First-principles data

r²SCAN run on BaCu2As2 (P4/nmm) finished: lowest zone-centre optic mode frequency (negative when imaginary) = 57.11 cm^-1
AM05 run on VPt4 (I4/m) finished: DOS within ~0.2 eV of E_F = 1.251 states/eV per atom
LDA run on Al4CO4 (aluminum tetraoxycarbide) (Cmc21), +0.5% biaxial strain in the (001) plane finished: calculated direct gap E_g,dir = 4.142 eV
r2SCAN+SOC run on MgPd5 (Cmmm) finished: DOS within ~0.2 eV of E_F = 0.968 states/eV per atom
r²SCAN run on MgCdZnTe3 (Imm2) finished: mass density = 4.986 g/cc, mean nearest-neighbour distance = 2.738 Å, a-axis lattice constant = 4.494 Å, b-axis lattice constant = 4.503 Å, lattice parameter c = 19.25 Å, average Te-site bond length (4 nearest neighbors) = 2.764 Å
PBEsol run on Sr2AsI (R-3m), +3% uniaxial strain along [1-100] finished: calculated direct gap E_g,dir = 1.414 eV
r²SCAN run on Al7NAs6 (R3) finished: cell volume per atom = 20.5 Å³/atom
PET-OMat-S (machine-learned potential) run on D03-ordered triiron aluminide, +2.4% biaxial strain in the (111) plane finished: strain energy = 13.44 meV atom⁻¹, average in-plane stress (tensile positive) = 7.279 GPa
PET-OMAD-S (machine-learned potential) run on Ag2CdGeS2Se2 (Fmm2) finished: heat of formation = -0.30 eV/atom
HSE06 run on AgAuAl2O4 (P-6m2), +2% uniaxial strain along [0001] finished: calculated electronic band gap = 1.39 eV
GW (G0W0 from HSE06) run on 2H-SiC (P63mc), +2.4% uniaxial strain along [1-100] finished: calculated direct gap E_g,dir = 5.253 eV [measured: unstrained SiC (cubic, F-43m): smallest direct gap = 6.0 eV (300 K)]
r²SCAN run on SrLaAu2P2 (P-3m1) finished: phonon contribution to the basal-plane electrical resistivity at 300 K = 68.92 uOhm cm, phonon-limited electrical resistivity ρ_c at 300 K = 428.9 uOhm cm, λ_ep = 0.474, electron mean free path λ (300 K) = 3.684 nm